DFT results

Q: What does PBEsol give for Gd3RhZn2 intermetallic (P4/mmm)?
A: The elastic constant C13 is 58.44 GPa, the elastic constant C33 is 93.46 GPa, the elastic constant C44 is 31.76 GPa, the largest spin moment on one atom is 7.197 μB, the Poisson's ratio (Hill average) is 0.320 and the longitudinal speed of sound in a polycrystal is 3.551 km/s.

Task: estimate the HSE06 result for Sr3AsClBr2 (P4/mmm).
Answer: elastic constant C13 9.33 GPa, elastic constant C33 73.36 GPa, elastic constant C44 14.50 GPa, Poisson's ratio (Hill average) 0.234, longitudinal speed of sound in a polycrystal 4.002 km/s and transverse speed of sound in a polycrystal 2.358 km/s

Q: What does LDA give for CuGeAsTe (R3m)?
A: The elastic constant C13 is 45.69 GPa, the elastic constant C33 is 114.0 GPa, the elastic constant C44 is 26.43 GPa, the Poisson's ratio (Hill average) is 0.368, the longitudinal speed of sound in a polycrystal is 3.969 km/s and the transverse speed of sound in a polycrystal is 1.814 km/s.

Task: estimate the PBEsol result for RaAs2O6 (P-31m).
Answer: elastic constant C13 54.89 GPa, elastic constant C33 160.2 GPa, elastic constant C44 40.28 GPa, Poisson's ratio (Hill average) 0.292, longitudinal speed of sound in a polycrystal 5.438 km/s and transverse speed of sound in a polycrystal 2.946 km/s

Task: estimate the PBEsol result for MgIrZn2 intermetallic (I-4m2).
Answer: elastic constant C13 103.6 GPa, elastic constant C33 195.8 GPa, elastic constant C44 70.03 GPa, Drude plasma energy (mean over directions) 5.371 eV, Drude plasma energy (in the basal plane) 5.313 eV and Drude plasma energy (along c) 5.485 eV

Q: What does PBEsol give for PtPd2Mg intermetallic (P4/mmm)?
A: The elastic constant C13 is 151.8 GPa, the elastic constant C33 is 220.3 GPa, the elastic constant C44 is 91.05 GPa, the Poisson's ratio (Hill average) is 0.343, the longitudinal speed of sound in a polycrystal is 4.563 km/s and the transverse speed of sound in a polycrystal is 2.232 km/s.

Q: What does rVV10 give for Ba3Sb2S4Te2 (R-3m)?
A: The elastic constant C13 is 29.18 GPa, the elastic constant C33 is 53.26 GPa, the elastic constant C44 is 27.94 GPa and the Poisson's ratio (Hill average) is 0.276.

Task: estimate the PBEsol result for LaTeF (P6_3/mmc).
Answer: elastic constant C13 42.16 GPa, elastic constant C33 113.4 GPa, elastic constant C44 45.43 GPa, Poisson's ratio (Hill average) 0.270, longitudinal speed of sound in a polycrystal 4.386 km/s and transverse speed of sound in a polycrystal 2.463 km/s

Q: What does PBEsol give for NaMgTeI (P3m1)?
A: The elastic constant C13 is 14.92 GPa, the elastic constant C33 is 38.90 GPa, the elastic constant C44 is 6.25 GPa, the Poisson's ratio (Hill average) is 0.329, the longitudinal speed of sound in a polycrystal is 3.067 km/s and the transverse speed of sound in a polycrystal is 1.549 km/s.

Task: estimate the PBEsol result for LiCdTeI (R3m).
Answer: elastic constant C13 14.93 GPa, elastic constant C33 31.81 GPa, elastic constant C44 6.34 GPa, Poisson's ratio (Hill average) 0.344, longitudinal speed of sound in a polycrystal 2.783 km/s and transverse speed of sound in a polycrystal 1.357 km/s

Q: What does PBEsol give for LiIrS2 (P-3m1)?
A: The elastic constant C13 is 40.30 GPa, the elastic constant C33 is 91.56 GPa, the elastic constant C44 is 31.34 GPa, the Poisson's ratio (Hill average) is 0.265, the longitudinal speed of sound in a polycrystal is 4.500 km/s and the transverse speed of sound in a polycrystal is 2.544 km/s.

Task: estimate the PBEsol result for Ba4SSe3 (P4/mmm).
Answer: elastic constant C13 14.56 GPa, elastic constant C33 95.94 GPa, elastic constant C44 16.02 GPa, Poisson's ratio (Hill average) 0.262, longitudinal speed of sound in a polycrystal 3.836 km/s and transverse speed of sound in a polycrystal 2.178 km/s

Q: What does PBEsol give for Sc2AsSe (R-3m)?
A: The elastic constant C13 is 61.93 GPa, the elastic constant C33 is 140.7 GPa, the elastic constant C44 is 74.33 GPa, the Drude plasma energy (mean over directions) is 4.774 eV, the Drude plasma energy (in the basal plane) is 4.943 eV and the Drude plasma energy (along c) is 4.418 eV.

Q: What does PBEsol give for barium strontium aluminum oxide (BaSrAl4O8) (P-31m)?
A: The elastic constant C13 is 55.95 GPa, the elastic constant C33 is 151.2 GPa, the elastic constant C44 is 46.97 GPa, the Poisson's ratio (Hill average) is 0.290, the longitudinal speed of sound in a polycrystal is 6.463 km/s and the transverse speed of sound in a polycrystal is 3.513 km/s.

Q: What does r2SCAN give for YInSe2 (R-3m)?
A: The elastic constant C13 is 25.46 GPa, the elastic constant C33 is 73.17 GPa, the elastic constant C44 is 23.42 GPa, the Poisson's ratio (Hill average) is 0.256, the longitudinal speed of sound in a polycrystal is 3.721 km/s and the transverse speed of sound in a polycrystal is 2.131 km/s.

Task: estimate the PBEsol result for La2AsTe (R-3m).
Answer: elastic constant C13 52.49 GPa, elastic constant C33 94.18 GPa, elastic constant C44 55.44 GPa, Drude plasma energy (mean over directions) 3.659 eV, Drude plasma energy (in the basal plane) 3.850 eV and Drude plasma energy (along c) 3.242 eV

Q: What does PBEsol give for Na4LiI5 (R-3m)?
A: The elastic constant C13 is 12.88 GPa, the elastic constant C33 is 29.37 GPa, the elastic constant C44 is 12.20 GPa, the Poisson's ratio (Hill average) is 0.273, the longitudinal speed of sound in a polycrystal is 2.823 km/s and the transverse speed of sound in a polycrystal is 1.577 km/s.

Task: estimate the PBEsol result for Fe4Ga3Ge (P4/mmm).
Answer: elastic constant C13 154.4 GPa, elastic constant C33 285.2 GPa, elastic constant C44 115.6 GPa, largest spin moment on one atom 0.727 μB, Poisson's ratio (Hill average) 0.297 and longitudinal speed of sound in a polycrystal 5.993 km/s

Task: estimate the PBEsol result for LiCdSeI (R3m).
Answer: elastic constant C13 19.09 GPa, elastic constant C33 40.56 GPa, elastic constant C44 6.66 GPa, Poisson's ratio (Hill average) 0.358, longitudinal speed of sound in a polycrystal 3.065 km/s and transverse speed of sound in a polycrystal 1.443 km/s

Task: estimate the PBEsol result for Nb2Ru intermetallic (I4/mmm).
Answer: elastic constant C13 162.8 GPa, elastic constant C33 347.7 GPa, elastic constant C44 72.01 GPa, Drude plasma energy (mean over directions) 5.807 eV, Drude plasma energy (in the basal plane) 6.051 eV and Drude plasma energy (along c) 5.283 eV

Task: estimate the HISS result for NbCu intermetallic (P6_3/mmc).
Answer: elastic constant C13 125.5 GPa, elastic constant C33 255.8 GPa, elastic constant C44 67.55 GPa, Poisson's ratio (Hill average) 0.377, longitudinal speed of sound in a polycrystal 5.303 km/s and transverse speed of sound in a polycrystal 2.357 km/s

Q: What does PBEsol give for MgHfZrPd intermetallic (P4mm)?
A: The elastic constant C13 is 77.93 GPa, the elastic constant C33 is 98.68 GPa, the elastic constant C44 is 66.71 GPa, the Drude plasma energy (mean over directions) is 4.332 eV, the Drude plasma energy (in the basal plane) is 4.527 eV and the Drude plasma energy (along c) is 3.914 eV.

Task: estimate the PBEsol result for strontium calcium phosphide (SrCa2P2) (P-3m1).
Answer: elastic constant C13 31.46 GPa, elastic constant C33 49.06 GPa, elastic constant C44 35.75 GPa, Poisson's ratio (Hill average) 0.269, longitudinal speed of sound in a polycrystal 5.231 km/s and transverse speed of sound in a polycrystal 2.942 km/s

Task: estimate the PBEsol result for LiLa2CuO2Te2 (P-4m2).
Answer: elastic constant C13 45.48 GPa, elastic constant C33 79.98 GPa, elastic constant C44 37.30 GPa, Poisson's ratio (Hill average) 0.262, longitudinal speed of sound in a polycrystal 4.238 km/s and transverse speed of sound in a polycrystal 2.405 km/s